Simulation summary

| compound | symmetry | system | method | remark | formation energy from the elements [eV/atom] |
|---|---|---|---|---|---|
| Rh3Co4Ni | Pmm2 | - | mBEEF | doubtful: it includes the strain energy of another functional's geometry | 0.01 |
| Si3GeC4 | Cm | Cm order with 38% unlike pairs | HSE06 | - | -0.13 |
| Sr2MgSn3 | Cm | - | LDA | - | -0.61 |
| Ag2RuO2F4 | C2/m | - | LDA | - | -1.25 |
| BiBa5SbO2 | Cm | - | r2SCAN | - | -1.91 |
| perovskite KMgF3 | Pm-3m | - | AM05 | - | -3.19 |
| Ga6Pt2Mo2Nb | Cm | - | r²SCAN+SOC | doubtful: it includes the strain energy of another functional's geometry | -0.22 |
| WV3C4 | P4/mmm | - | PBEsol | - | -0.37 |